Computed values

Compound & System & Method & Remark & Result \\
\hline
decomposition of adsorbed CHCHC to adsorbed CCHC and adsorbed H on silicon-terminated TiSi(210) (indexed with b < c < a) & - & harmonic transition-state theory on rev-vdW-DF2 & this method missed its lab check on barriers & log10 of the forward rate constant in s⁻¹ (200 °C) 2.7; log10 of the forward rate constant in s⁻¹ (300 °C) 4.6; log10 of the forward rate constant in s⁻¹ (400 °C) 5.9; log10 of the backward rate constant in s⁻¹ (300 °C, per site at unit coverages) 7.7 \\
the reaction RuH(PF3)3* → Ru(PF3)3* + H* on Ru(0001) & - & harmonic transition-state theory on r2SCAN+rVV10//rev-vdW-DF2 & the same calculation in rev-vdW-DF2 missed its lab check on barriers & log10 of the forward rate constant in s⁻¹ (200 °C) 11.4; log10 of the forward rate constant in s⁻¹ (300 °C) 11.6; log10 of the forward rate constant in s⁻¹ (400 °C) 11.8; log10 of the backward rate constant in s⁻¹ (300 °C, per site at unit coverages) 10.1 \\
*CHOH → *HCO + *H on the N/Ti-terminated TiN(100) facet & - & harmonic transition-state theory on RPBE//rev-vdW-DF2 & - & log10 of the forward rate constant in s⁻¹ (200 °C) 8.0; log10 of the forward rate constant in s⁻¹ (300 °C) 8.8; log10 of the forward rate constant in s⁻¹ (400 °C) 9.4; log10 of the backward rate constant in s⁻¹ (300 °C, per site at unit coverages) 6.3 \\
decomposition of surface-bound CH$_{2}$CH to surface-bound CH$_{2}$ and CH on aluminum-terminated RuAl(100) & - & harmonic transition-state theory on rev-vdW-DF2 & this method missed its lab check on barriers & log10 of the forward rate constant in s⁻¹ (200 °C) -8.1; log10 of the forward rate constant in s⁻¹ (300 °C) -4.6; log10 of the forward rate constant in s⁻¹ (400 °C) -2.2; log10 of the backward rate constant in s⁻¹ (300 °C, per site at unit coverages) 1.5 \\
the reaction Al(N(CH3)2)3I* → Al(N(CH3)2)3* + I* on Al-terminated θ-CuAl2(001) & - & harmonic transition-state theory on optB88-vdW//rev-vdW-DF2 & the same calculation in rev-vdW-DF2 missed its lab check on barriers & log10 of the forward rate constant in s⁻¹ (200 °C) 4.9; log10 of the forward rate constant in s⁻¹ (300 °C) 6.4; log10 of the forward rate constant in s⁻¹ (400 °C) 7.4; log10 of the backward rate constant in s⁻¹ (300 °C, per site at unit coverages) 5.7 \\
TiSi₂(131) surface step SiFI₂(ad) → SiI₂(ad) + F(ad) (Strukturbericht C54, Si/Ti-terminated, cell edges a < b < c) & - & harmonic transition-state theory on rev-vdW-DF2 & this method missed its lab check on barriers; the barrier may be far too high, as the path may not begin at the reactant's lowest pose; further bonds break past the saddle & log10 of the forward rate constant in s⁻¹ (200 °C) 7.3; log10 of the forward rate constant in s⁻¹ (300 °C) 8.3; log10 of the forward rate constant in s⁻¹ (400 °C) 8.9; log10 of the backward rate constant in s⁻¹ (300 °C, per site at unit coverages) 7.8 \\
reaction SiF$_{2}$* → SiF* + F* on Ru/Si-terminated CsCl-type RuSi(110) & - & harmonic transition-state theory on r2SCAN+rVV10//rev-vdW-DF2 & the same calculation in rev-vdW-DF2 missed its lab check on barriers; no saddle, and the path may rise further & log10 of the forward rate constant in s⁻¹ (200 °C) 2.5; log10 of the forward rate constant in s⁻¹ (300 °C) 4.3; log10 of the forward rate constant in s⁻¹ (400 °C) 5.5; log10 of the backward rate constant in s⁻¹ (300 °C, per site at unit coverages) 11.7; log10 of the reaction probability per collision from the gas (300 °C) 0.0 \\
dissociation of adsorbed SiBr$_{3}$I into SiBr$_{3}$* and I* on Si-terminated Mo$_{3}$Si(110) & - & harmonic transition-state theory on r2SCAN+rVV10//rev-vdW-DF2 & the same calculation in rev-vdW-DF2 missed its lab check on barriers; DFT didn't follow the whole path & log10 of the forward rate constant in s⁻¹ (200 °C) 11.5; log10 of the forward rate constant in s⁻¹ (300 °C) 11.7; log10 of the forward rate constant in s⁻¹ (400 °C) 11.8; log10 of the backward rate constant in s⁻¹ (300 °C, per site at unit coverages) -2.1; log10 of the reaction probability per collision from the gas (300 °C) 0.0 \\
the reaction CHCCHC* → CCHC* + CH* on Ni(111) & - & harmonic transition-state theory on optB88-vdW//rev-vdW-DF2 & the same calculation in rev-vdW-DF2 missed its lab check on barriers & log10 of the forward rate constant in s⁻¹ (200 °C) -0.1; log10 of the forward rate constant in s⁻¹ (300 °C) 2.1; log10 of the forward rate constant in s⁻¹ (400 °C) 3.7; log10 of the backward rate constant in s⁻¹ (300 °C, per site at unit coverages) 5.4 \\
the reaction Al(N(CH3)2)2Cl* → Al(N(CH3)2)2* + Cl* on Al/Sc-terminated Al3Sc(111) & - & harmonic transition-state theory on RPBE//rev-vdW-DF2 & - & log10 of the forward rate constant in s⁻¹ (200 °C) 10.4; log10 of the forward rate constant in s⁻¹ (300 °C) 11.0; log10 of the forward rate constant in s⁻¹ (400 °C) 11.5; log10 of the backward rate constant in s⁻¹ (300 °C, per site at unit coverages) 7.4; log10 of the reaction probability per collision from the gas (300 °C) -3.9 \\
H$_{2}$O(a) + I(a) → HI(a) + OH(a) on Al$_{3}$Ta(110) (Al-terminated) & - & harmonic transition-state theory on optB88-vdW//rev-vdW-DF2 & the same calculation in rev-vdW-DF2 missed its lab check on barriers; a lower minimum lies just before the saddle & log10 of the forward rate constant in s⁻¹ (200 °C, per site at unit coverages) 7.3; log10 of the forward rate constant in s⁻¹ (300 °C, per site at unit coverages) 8.0; log10 of the forward rate constant in s⁻¹ (400 °C, per site at unit coverages) 8.5 \\
reaction Rh(acac)(CO)2* → Rh(CH3C(O)CHC(CH2)O)(CO)2* + H* on Rh(111) precovered with 10.2 Si per nm² & 1.57 nm² cell, acac: acetylacetonate & harmonic transition-state theory on RPBE//rev-vdW-DF2 & may be too fast, as any rise to the separated fragments isn't counted & log10 of the forward rate constant in s⁻¹ (200 °C) 1.6; log10 of the forward rate constant in s⁻¹ (300 °C) 3.5; log10 of the forward rate constant in s⁻¹ (400 °C) 4.8; log10 of the reaction probability per collision from the gas (300 °C) -0.7 \\
the reaction MoO2Br* → MoOBr* + O* on Mo(111) & - & harmonic transition-state theory on r2SCAN+rVV10//rev-vdW-DF2 & the same calculation in rev-vdW-DF2 missed its lab check on barriers & log10 of the forward rate constant in s⁻¹ (200 °C) 2.8; log10 of the forward rate constant in s⁻¹ (300 °C) 4.6; log10 of the forward rate constant in s⁻¹ (400 °C) 5.9; log10 of the backward rate constant in s⁻¹ (300 °C, per site at unit coverages) 7.6 \\
dissociation of adsorbed C$_{2}$H$_{2}$ into CHC* and H* on Si-terminated TaSi$_{2}$(10$\bar{1}$2) & - & harmonic transition-state theory on rev-vdW-DF2 & this method missed its lab check on barriers & log10 of the forward rate constant in s⁻¹ (200 °C) 5.2; log10 of the forward rate constant in s⁻¹ (300 °C) 6.6; log10 of the forward rate constant in s⁻¹ (400 °C) 7.6; log10 of the backward rate constant in s⁻¹ (300 °C, per site at unit coverages) 5.0; log10 of the reaction probability per collision from the gas (300 °C) 0.0 \\
*SiF$_{3}$I → *SiF$_{3}$ + *I on the Co/Si-terminated CoSi(100) facet & - & harmonic transition-state theory on rev-vdW-DF2 & this method missed its lab check on barriers & log10 of the forward rate constant in s⁻¹ (200 °C) 10.1; log10 of the forward rate constant in s⁻¹ (300 °C) 10.5; log10 of the forward rate constant in s⁻¹ (400 °C) 10.8; log10 of the backward rate constant in s⁻¹ (300 °C, per site at unit coverages) -1.0; log10 of the reaction probability per collision from the gas (300 °C) -0.2 \\
*PF$_{3}$ → *PF$_{2}$ + *F on the Al/Ni-terminated NiAl(110) facet & - & harmonic transition-state theory on RPBE//rev-vdW-DF2 & - & log10 of the forward rate constant in s⁻¹ (200 °C) 5.1; log10 of the forward rate constant in s⁻¹ (300 °C) 6.5; log10 of the forward rate constant in s⁻¹ (400 °C) 7.5; log10 of the backward rate constant in s⁻¹ (300 °C, per site at unit coverages) 5.1; log10 of the reaction probability per collision from the gas (300 °C) -6.3 \\
reaction H2* → 2 H* on Si-terminated CoSi2(111) precovered with 8.1 Cl per nm² & 1.12 nm² cell & harmonic transition-state theory on optB88-vdW//rev-vdW-DF2 & the same calculation in rev-vdW-DF2 missed its lab check on clean surfaces' barriers; the surface itself rearranges; DFT didn't follow the whole path & log10 of the forward rate constant in s⁻¹ (200 °C) -0.8; log10 of the forward rate constant in s⁻¹ (300 °C) 1.2; log10 of the forward rate constant in s⁻¹ (400 °C) 2.5; log10 of the backward rate constant in s⁻¹ (300 °C, per site at unit coverages) 2.9; log10 of the reaction probability per collision from the gas (300 °C, if the layer doesn't block it) -10.4 \\
reaction Al(CH3CH(CH2)CH3)2(CH2CHCH2)* → Al(CH3CH(CH2)CH3)2* + CH2CHCH2* on Al/Rh-terminated RhAl(110) & - & harmonic transition-state theory on r2SCAN+rVV10//rev-vdW-DF2 & the same calculation in rev-vdW-DF2 missed its lab check on barriers; a bond is so stretched that an adsorbate may be little more than its pieces; the barrier may be far too high, as the path may not begin at the reactant's lowest pose; the path may not begin at the reactant's pose; no saddle was found on the path & log10 of the forward rate constant in s⁻¹ (200 °C) 8.8; log10 of the forward rate constant in s⁻¹ (300 °C) 9.6; log10 of the forward rate constant in s⁻¹ (400 °C) 10.1 \\
decomposition of MoF$_{5}$* to MoF$_{4}$* + F* over silicon-terminated tetragonal MoSi$_{2}$(112) with preadsorbed hydrogen (7.3 atoms/nm²) & 1.24 nm² cell & harmonic transition-state theory on RPBE//rev-vdW-DF2 & the surface itself rearranges; the layer rearranges into a higher form than its reference, and a lower one may exist; no saddle, as the path falls straight to the products; may be too fast, as any rise to the separated fragments isn't counted; further bonds break past the saddle & log10 of the forward rate constant in s⁻¹ (200 °C) 9.5; log10 of the forward rate constant in s⁻¹ (300 °C) 10.0; log10 of the forward rate constant in s⁻¹ (400 °C) 10.3 \\
the reaction Ta(NH)F* → TaNF* + H* on N-terminated ε-TaN(10-11) & - & harmonic transition-state theory on RPBE//rev-vdW-DF2 & - & log10 of the forward rate constant in s⁻¹ (200 °C) 4.8; log10 of the forward rate constant in s⁻¹ (300 °C) 6.2; log10 of the forward rate constant in s⁻¹ (400 °C) 7.2; log10 of the backward rate constant in s⁻¹ (300 °C, per site at unit coverages) 0.5 \\
the reaction SiHCH2CHCH2* → SiCH2CHCH2* + H* on Si-terminated PtSi(011) (axes b < a < c) & - & harmonic transition-state theory on RPBE//rev-vdW-DF2 & - & log10 of the forward rate constant in s⁻¹ (200 °C) 7.0; log10 of the forward rate constant in s⁻¹ (300 °C) 8.0; log10 of the forward rate constant in s⁻¹ (400 °C) 8.8; log10 of the backward rate constant in s⁻¹ (300 °C, per site at unit coverages) 4.4 \\
*SiF$_{3}$N(CH$_{3}$)$_{2}$ → *SiF$_{2}$N(CH$_{3}$)$_{2}$ + *F on the Ni/Si-terminated NiSi(111) facet & - & harmonic transition-state theory on rev-vdW-DF2 & this method missed its lab check on barriers; the saddle is mainly another motion than the bond's breaking & log10 of the forward rate constant in s⁻¹ (200 °C) 6.8; log10 of the forward rate constant in s⁻¹ (300 °C) 7.7; log10 of the forward rate constant in s⁻¹ (400 °C) 8.3; log10 of the backward rate constant in s⁻¹ (300 °C, per site at unit coverages) -3.3; log10 of the reaction probability per collision from the gas (300 °C) -5.1 \\
splitting of surface-bound NO into adsorbed nitrogen and oxygen atoms on Si-terminated tetragonal WSi$_{2}$(112) & - & harmonic transition-state theory on r2SCAN+rVV10//rev-vdW-DF2 & the same calculation in rev-vdW-DF2 missed its lab check on barriers; the surface itself rearranges & log10 of the forward rate constant in s⁻¹ (200 °C) 10.9; log10 of the forward rate constant in s⁻¹ (300 °C) 11.3; log10 of the forward rate constant in s⁻¹ (400 °C) 11.6; log10 of the backward rate constant in s⁻¹ (300 °C, per site at unit coverages) -13.7 \\
Cp(ads) → cyclo[CCHCHCHCH](ads) + H(ads) on the Co(0001) surface & - & harmonic transition-state theory on RPBE//rev-vdW-DF2 & - & log10 of the forward rate constant in s⁻¹ (200 °C) 2.0; log10 of the forward rate constant in s⁻¹ (300 °C) 4.0; log10 of the forward rate constant in s⁻¹ (400 °C) 5.5; log10 of the backward rate constant in s⁻¹ (300 °C, per site at unit coverages) 9.1 \\